Computed values

Task: estimate the PBEsol result for NbWGe2Si2 (Amm2) (remark: doubtful: it includes the strain energy of another functional's geometry).
Answer: heat of formation -0.34 eV/atom

Task: estimate the PBEsol result for RbLiO (No. 62).
Answer: heat of formation -1.44 eV/atom

Task: estimate the MS2 result for TiO<sub>2</sub> (No. 180) (remark: doubtful: it includes the strain energy of another functional's geometry).
Answer: heat of formation -2.99 eV/atom
As measured, TiO2 (rutile, P42/mnm) has a formation enthalpy of -945 kJ/mol (298.15 K).

Task: estimate the PBE+D3(BJ) result for SrCa<sub>2</sub>F<sub>6</sub> (No. 71) (remark: doubtful: it includes the strain energy of another functional's geometry).
Answer: heat of formation -3.99 eV/atom

Q: What does PBEsol give for ordered Hf<sub>0.25</sub>Zr<sub>0.25</sub>Ti<sub>0.5</sub>O<sub>2</sub> (No. 3) (remark: doubtful: it includes the strain energy of another functional's geometry)?
A: The heat of formation is -3.28 eV/atom.

Q: What does LDA give for ordered In<sub>0.4</sub>Ga<sub>0.2</sub>Al<sub>0.4</sub>P (No. 160) (remark: doubtful: it includes the strain energy of another functional's geometry)?
A: The heat of formation is -0.40 eV/atom.

Q: What does LDA give for B<sub>2</sub>GaAl<sub>2</sub>P<sub>5</sub> (No. 160) (remark: doubtful: it includes the strain energy of another functional's geometry)?
A: The heat of formation is -0.26 eV/atom.

Q: What does PBE give for KLuS<sub>2</sub> (No. 166)?
A: The heat of formation is -1.84 eV/atom.

Q: What does optB86b-vdW give for TaCo<sub>2</sub>Ag (No. 123) (remark: doubtful: it includes the strain energy of another functional's geometry)?
A: The heat of formation is 0.06 eV/atom.

Q: What does PBEsol give for SrPd<sub>2</sub>As<sub>2</sub> (No. 139)?
A: The heat of formation is -0.79 eV/atom.

Q: What does SevenNet-0 (machine-learned potential) give for ordered Ba<sub>0.25</sub>Ca<sub>0.75</sub>TiO<sub>3</sub> (No. 229)?
A: The heat of formation is -3.12 eV/atom.

Q: What does PBEsol give for Ta<sub>4</sub>NbMo<sub>3</sub>C<sub>6</sub> (No. 6)?
A: The heat of formation is -0.44 eV/atom.

Task: estimate the MACE-MPA-0 (machine-learned potential) result for SiC<sub>3</sub>O<sub>8</sub> (No. 5).
Answer: heat of formation -1.47 eV/atom

Q: What does LDA give for ordered Sn<sub>0.5</sub>Si<sub>0.375</sub>Ge<sub>0.125</sub>O<sub>2</sub> (No. 25) (remark: doubtful: it includes the strain energy of another functional's geometry)?
A: The heat of formation is -2.25 eV/atom.

Task: estimate the PBEsol result for BaSr2Ti3O9 (P3m1).
Answer: heat of formation -3.24 eV/atom

Q: What does LDA give for ordered AlP<sub>0.5</sub>Sb<sub>0.5</sub> (No. 160) (remark: doubtful: it includes the strain energy of another functional's geometry)?
A: The heat of formation is -0.32 eV/atom.

Task: estimate the MACE-MPA-0 (machine-learned potential) result for ordered Ga<sub>0.75</sub>Al<sub>0.25</sub>N (No. 156).
Answer: heat of formation -0.76 eV/atom

Task: estimate the r²SCAN result for TaWO<sub>4</sub> (No. 65).
Answer: heat of formation -2.38 eV/atom

Q: What does SevenNet-0+D3(BJ) (machine-learned potential) give for ordered Hf<sub>0.5</sub>Zr<sub>0.25</sub>Ti<sub>0.25</sub>O<sub>2</sub> (No. 82)?
A: The heat of formation is -3.44 eV/atom.

Task: estimate the PBE result for MgGeO<sub>3</sub> (No. 155) (remark: doubtful: it includes the strain energy of another functional's geometry).
Answer: heat of formation -2.04 eV/atom
Experiment gives MgGeO3 (phase not stated) a formation enthalpy of -1208.3 kJ/mol (298 K).

Task: estimate the MS2 result for ordered ZnSe<sub>0.25</sub>S<sub>0.75</sub> (No. 215) (remark: doubtful: it includes the strain energy of another functional's geometry).
Answer: heat of formation -0.74 eV/atom

Task: estimate the PET-OMat-S (machine-learned potential) result for BaZn2 (Imma).
Answer: heat of formation -0.20 eV/atom

Q: What does PW91 give for CaPbTi<sub>2</sub>O<sub>5</sub>S (No. 38)?
A: The heat of formation is -2.60 eV/atom.

Task: estimate the r2SCAN+D3(BJ)-ATM result for LaTaO<sub>4</sub> (No. 13).
Answer: heat of formation -3.54 eV/atom